First-principles data

ZrTa2WC4, (11-20) thin film, approximately 8 Å thick, with Nb on the outermost Ta sites / DFT-PBEsol / mean NN distance: 2.116 Å / distance between the outermost atomic planes: 6.386 Å / nearest-neighbor distance between a substituted site and the rest of the film: 2.080 Å
tetragonal Rb3Mn2Br7 (space group I4/mmm), neutral vacant manganese site, calculated in a cell of 24 atoms / mTASK (remark: not the ground state) / cell spin magnetic moment: 13 Bohr magnetons / largest local spin magnetic moment μ_spin: 4.493 Bohr magnetons
Zr3C2S (space group P63/mmc), N substituting for C, 1 in 16 / DFT (LDA) (remark: doubtful: it includes the strain energy of another functional's geometry) / energy of substitution: -2.3 eV
hexagonal Zr3NiIrPdAl3 (space group P-6) / PET-OMat-S (machine-learned potential) / bulk modulus K: 138 GPa
tetragonal HfTaSi (space group I4/mmm), (001) face, d_slab = 21.7 Å / DFT-HSE06 / computed band gap: 0.0 eV
SrThBr6 (space group Pmma), sheet, 2 layers / r2SCAN+rVV10 / IP: 7.0 eV
cubic EuHg (space group Pm-3m) / PBEsol+SOC / magnetic moment: 3.5 μB per atom
orthorhombic MgZn2NiO4 (space group Cmmm) / DFT-HSE06 / ΔEf: -1.8 eV/atom
hexagonal BaAu5 (space group P6/mmm), (10-10) face, d_slab = 16.0 Å / DFT-PBEsol / density of states within about 0.2 eV of the Fermi energy: 0.387 states/eV per atom
monoclinic La6NO5 (space group C2/m), (010) face, d_slab = 10.9 Å / DFT-r2SCAN / work function: 2.8 eV
trigonal Cu3AlGa2Te6 (space group P31m) / SCAN (remark: doubtful: it includes the strain energy of another functional's geometry) / mixing enthalpy with respect to P3m1 CuGaTe2 and P3m1 CuAlTe2: -0.607 meV atom⁻¹
orthorhombic Zr6NbRh5 (space group Immm), (001) face, d_slab = 6.9 Å / DFT-r2SCAN / work function: 4.0 eV
Cu4Zn2Si2S6TeSe (space group Pm) / DFT-r2SCAN / electron effective mass: 0.22 m₀
monoclinic Zn2SiF8 (space group C2/m) / DFT-r2SCAN / computed max. energy gap near EF: 5.389 eV / computed HOMO-LUMO gap: 5.389 eV
TiVWMn (space group F-43m) / DFT-PBEsol / lowest optical-branch frequency at the BZ center (negative for an imaginary mode): 212.2 cm^-1
monoclinic In2HfCl2Br4 (space group C2/m), (001) face, d_slab = 17.9 Å / OFR2 (remark: doubtful: it includes the strain energy of another functional's geometry) / surface energy: 0.1 J/m^2
tetragonal Ti2CrAg (space group P4/mmm), iron substituting for chromium, with 12.5% iron / DFT-PBEsol / density of states within about 0.4 eV of the Fermi energy: 0.939 states/eV per atom
Y3Lu3Ru4Ni2 (space group I4/mmm) / DFT-r2SCAN / density of states within about 0.4 eV of the Fermi energy: 0.494 states/eV per atom / polycrystalline shear modulus in the Voigt-Reuss-Hill approximation: 52.97 GPa / Young's modulus (Voigt–Reuss–Hill average): 137.7 GPa / mixing enthalpy with respect to P4/mmm Y3Ru2Ni and P4/mmm Lu3Ru2Ni: 7.007 meV atom⁻¹ / isotropic Poisson ratio (VRH): 0.300 / longitudinal sound speed in the polycrystalline material: 4.366 km/s
tetragonal Pd4NiAlP (space group P4/mmm), neutral nickel self-interstitial, calculated in a cell of 28 atoms / DFT-r2SCAN / maximum displacement of a host atom from its unrelaxed position: 0.522 Å
rhombohedral ordered LaTe0.75S0.25 (space group R-3m), (11-20) face, d_slab = 6.5 Å / DFT-PBEsol / density of states within about 0.2 eV of the Fermi energy: 0.595 states/eV per atom
monoclinic ZrTi4Mn (space group C2/m) / HISS / density of states within about 0.4 eV of the Fermi energy: 0.473 states/eV per atom
YAlN2 (space group P-4m2) / DFT-r2SCAN / a-axis lattice constant: 3.411 Å / unit cell dimension c: 4.812 Å
rhombohedral CsNaPb2Br6 (space group R3), neutral bromine antisite on the lead site (site 1 of 2), 40 atoms per supercell, pure elements as reference / DFT (LDA) (remark: doubtful: it includes the strain energy of another functional's geometry) / defect formation energy: 2.8 eV
rock-salt HfC (space group Fm-3m), gadolinium substituting for hafnium, 1-in-16 replacement / DFT-PBEsol / energy of substitution: 2.4 eV
tetragonal Cu5Al4 (space group I4/mmm), (110) face, d_slab = 5.6 Å / HISS (remark: doubtful) / density of states within about 0.2 eV of the Fermi energy: 0.270 states/eV per atom
BaPdGe2 (space group R-3m), (11-20) surface, 6.4 Å film / DFT-HSE06 / work function: 3.3 eV
Ta3CSe3, neutral vacant tantalum site in a sheet, calculated in a cell of 28 atoms / DFT-r2SCAN (remark: doubtful) / work function: 5.1 eV
Sc3Ru2Co, (110) film, about 9 Å thick ({110} on the underlying cubic axes), with Rh for the outermost Co / DFT-r2SCAN / density of states within about 0.2 eV of the Fermi energy: 0.825 states/eV per atom
orthorhombic SrCu2O3 (space group Cmmm), rubidium substituting for strontium, 1-in-6 replacement / DFT-r2SCAN / a-axis lattice constant: 3.907 Å / b: 11.46 Å / unit cell dimension c: 3.625 Å / ⟨dNN⟩ (dopant site, 8-fold coordination): 2.838 Å / per-atom volume change ΔV/V0: 2.496 %
monoclinic CaAg2ZnF8 (space group C2/m), (010) face, d_slab = 10.3 Å / DFT-HSE06 / density of states within about 0.2 eV of the Fermi energy: 0.312 states/eV per atom
tetragonal MgZr3Co2 (space group P4/mmm), (101) face, d_slab = 5.9 Å / DFT-PBEsol (remark: doubtful) / density of states within about 0.2 eV of the Fermi energy: 1.089 states/eV per atom
orthorhombic YbMgGe (space group Pnma), neutral hydrogen interstitial, calculated in a cell of 24 atoms / DFT-r2SCAN / maximum displacement of a host atom from its unrelaxed position: 0.181 Å